According to DSH, monoclinic S₃Te₂Zn₅ (C2) (uniaxial strain ε = -3% along [010]) has a calculated band gap Eg of 2.94 eV.
At the HISS level, PdPt5Ag2 (Immm) shows a calculated band gap Eg of 0.00 eV.
According to HISS, monoclinic In₂K₃RbSb₂ (Pm) has a calculated band gap Eg of 0.69 eV.
According to optB88-vdW, triclinic Sb₂Se₃ (P-1) (same cell size and shape as Sb₂S₃) has a calculated band gap Eg of 0.80 eV. In experiments on unstrained Sb2Se3 (Pnma), the band gap is 1.15 eV.
At the PBEsol+DMFT level, cubic CoFeGaTi (F-43m) shows a calculated band gap Eg of 0.00 eV.
At the LDA level, monoclinic Br₂I₂Sn (C2/c) (at p = 3 GPa) shows a calculated band gap Eg of 1.41 eV.
At the HSE12s level, orthorhombic Bi₂Ca₂Cd (Cmc2₁) shows a calculated band gap Eg of 0.46 eV.
At the HSE06 level, monoclinic MgSn₂ (C2/c) (same cell size and shape as MgIn₂) shows a calculated band gap Eg of 0.00 eV.